{"formula": "MgHfO3", "sg": "Cmcm", "xc": "DFT-r2SCAN", "nearest-neighbour Mg–O distance [Å]": 2.03, "nearest-neighbour Hf–O distance [Å]": 2.05}
{"formula": "Ni2NbAl", "sg": "P63/mmc", "xc": "DFT-r2SCAN", "nearest-neighbour Ni–Al distance [Å]": 2.41, "nearest-neighbour Ni–Nb distance [Å]": 2.57}
{"formula": "CsTlCoCl4", "sg": "P21/m", "xc": "r2SCAN+U+rVV10", "nearest-neighbour Co–Cl distance [Å]": 2.26, "nearest-neighbour Tl–Cl distance [Å]": 3.14, "nearest-neighbour Cs–Cl distance [Å]": 3.40}
{"formula": "Ti4NbSiSb2", "sg": "I4/mcm", "xc": "DFT-r2SCAN", "Nb–Nb nearest-neighbor distance [Å]": 2.59, "Si–Si nearest-neighbor distance [Å]": 2.59, "nearest-neighbour Ti–Si distance [Å]": 2.65, "nearest-neighbour Ti–Sb distance [Å]": 2.75}
{"formula": "Ce6S5Cl", "sg": "C2/m", "xc": "DFT-r2SCAN", "nearest-neighbour Ce–S distance [Å]": 2.82, "nearest-neighbour Ce–Cl distance [Å]": 2.97}
{"formula": "Mg2HfCo9", "sg": "R-3m", "xc": "DFT-r2SCAN", "Co–Co nearest-neighbor distance [Å]": 2.37, "nearest-neighbour Hf–Co distance [Å]": 2.77, "nearest-neighbour Mg–Co distance [Å]": 2.79}
{"formula": "Ag2AlSnSe4", "sg": "I-4", "xc": "r2SCAN+rVV10", "nearest-neighbour Al–Se distance [Å]": 2.40, "nearest-neighbour Ag–Se distance [Å]": 2.63, "nearest-neighbour Sn–Se distance [Å]": 2.72}
{"formula": "Rb2BaNpSe4", "sg": "P2/m", "xc": "r2SCAN+rVV10", "nearest-neighbour Np–Se distance [Å]": 2.81, "nearest-neighbour Ba–Se distance [Å]": 3.20, "nearest-neighbour Rb–Se distance [Å]": 3.36}
{"formula": "C10H18N4O4S3", "sg": "P-1", "xc": "r2SCAN+rVV10", "nearest-neighbour C–H distance [Å]": 1.09, "nearest-neighbour C–O distance [Å]": 1.21, "nearest-neighbour C–N distance [Å]": 1.29, "nearest-neighbour N–S distance [Å]": 1.68, "nearest-neighbour C–S distance [Å]": 1.74}
{"formula": "C2H7CoO8P", "sg": "P21/c", "xc": "r2SCAN+U+rVV10", "nearest-neighbour H–O distance [Å]": 0.98, "nearest-neighbour H–C distance [Å]": 1.09, "nearest-neighbour C–O distance [Å]": 1.25, "nearest-neighbour P–O distance [Å]": 1.50, "nearest-neighbour Co–O distance [Å]": 2.02}
{"formula": "Ba3Sr3ZnIn2", "sg": "P-62m", "xc": "DFT-r2SCAN", "nearest-neighbour Ba–Zn distance [Å]": 3.37, "nearest-neighbour Ba–In distance [Å]": 3.70, "nearest-neighbour Sr–In distance [Å]": 3.74}
{"formula": "CsNaAl2Cl8", "sg": "R-3", "xc": "r2SCAN+rVV10", "nearest-neighbour Al–Cl distance [Å]": 2.15, "nearest-neighbour Na–Cl distance [Å]": 2.79, "nearest-neighbour Cs–Cl distance [Å]": 3.65}
{"formula": "Ca3N4", "sg": "C2/m", "xc": "DFT-r2SCAN", "N–N nearest-neighbor distance [Å]": 1.14, "nearest-neighbour Ca–N distance [Å]": 2.33}
{"formula": "YAu2Zn5", "sg": "Immm", "xc": "DFT-r2SCAN", "nearest-neighbour Au–Zn distance [Å]": 2.57, "nearest-neighbour Y–Au distance [Å]": 3.06}
{"formula": "Mn2VSi", "sg": "Fm-3m", "xc": "DFT-r2SCAN", "nearest-neighbour Mn–Si distance [Å]": 2.44, "nearest-neighbour Mn–V distance [Å]": 2.44}
{"formula": "Li2Fe(HPO4)(PO4)", "sg": "P21", "xc": "r2SCAN+U", "nearest-neighbour H–O distance [Å]": 1.04, "nearest-neighbour P–O distance [Å]": 1.53, "nearest-neighbour Li–O distance [Å]": 1.93, "nearest-neighbour Fe–O distance [Å]": 1.96}
{"formula": "Cs2La2PaSe6", "sg": "C2/m", "xc": "r2SCAN+rVV10", "nearest-neighbour Pa–Se distance [Å]": 2.87, "nearest-neighbour La–Se distance [Å]": 3.01, "nearest-neighbour Cs–Se distance [Å]": 3.62}
{"formula": "CsOH·2H2O", "sg": "Pca21", "xc": "DFT-r2SCAN", "nearest-neighbour O–H distance [Å]": 0.97, "nearest-neighbour Cs–O distance [Å]": 3.00}
{"formula": "C14H14CdN4S2", "sg": "P21/c", "xc": "r2SCAN+rVV10", "nearest-neighbour C–H distance [Å]": 1.08, "nearest-neighbour C–N distance [Å]": 1.17, "C–C nearest-neighbor distance [Å]": 1.38, "nearest-neighbour C–S distance [Å]": 1.63, "nearest-neighbour Cd–N distance [Å]": 2.30}
{"formula": "Mg4CrRh5", "sg": "P4/mmm", "xc": "DFT-r2SCAN", "nearest-neighbour Cr–Rh distance [Å]": 2.60, "nearest-neighbour Mg–Rh distance [Å]": 2.65}
{"formula": "HfAlSi", "sg": "Cmcm", "xc": "DFT-r2SCAN", "nearest-neighbour Al–Si distance [Å]": 2.57, "nearest-neighbour Hf–Si distance [Å]": 2.68}
{"formula": "Pt4Cu15Au", "sg": "P4/mmm", "xc": "DFT-r2SCAN", "Cu–Cu nearest-neighbor distance [Å]": 2.60, "nearest-neighbour Pt–Cu distance [Å]": 2.60, "nearest-neighbour Cu–Au distance [Å]": 2.61}
{"formula": "CaTiF5", "sg": "P21/c", "xc": "r2SCAN+U", "nearest-neighbour Ti–F distance [Å]": 1.91, "nearest-neighbour Ca–F distance [Å]": 2.21}
{"formula": "Li4CrO5", "sg": "C2/c", "xc": "DFT-r2SCAN", "nearest-neighbour Cr–O distance [Å]": 1.71, "nearest-neighbour Li–O distance [Å]": 1.92}